DFT results

ordered Ir3Si0.5Ge0.5 (space group I-42m) by PET-MAD-S 1.6 (machine-learned potential) => average volume per atom 14.0 Å³ per atom